DFT results

Sb(0001) bonded to B-type pentoxide-structured Ta2O5(100) / r²SCAN+rVV10 (remark: this method failed a lab check: a work of adhesion's change between two substrates) / interfacial work of separation 0.310 J/m^2 / adhesion energy Wad (capped at twice the metal's surface energy) 0.312 J/m^2
Fm-3m BaTe(100) on F-43m LiAlSi(110), fit 2 / r²SCAN+rVV10 with HSE06 band edges / hole barrier from BaTe into LiAlSi -1.21 eV / electron barrier from LiAlSi into BaTe 0.373 eV